Computed values

compound & space group & system & theory & result \\
\hline
HfZrNbN3 & Imm2 & +1.6% biaxial strain in the (001) plane, other dimensions held & rev-vdW-DF2 & DOS near E_F (about ±0.2 eV) 0.328 states/eV per atom; energy relative to the unstrained structure 11.60 meV/atom; average in-plane stress (tensile positive) 9.785 GPa \\
GaTe & - & sheet, +1% biaxial strain in its plane & HSE06@PBE & electron affinity 3.57 eV \\
cubic perovskite KBiO3 & - & - & rSCAN & DOS near E_F (about ±0.2 eV) 0.315 states/eV per atom \\
CdSb2SnS6 & - & sheet & PBE & calculated bandgap 0.84 eV \\